Simulation summary

1. Ti3Co2Cu (P4/mmm), +2.25% shear strain between [001] and [100]: HSEsol computed VBM–CBM gap 0.0 eV
2. tetragonal Sn2ZrPbO6 (P4mm, no. 99), under 5 GPa: HSE12 computed VBM–CBM gap 3.0 eV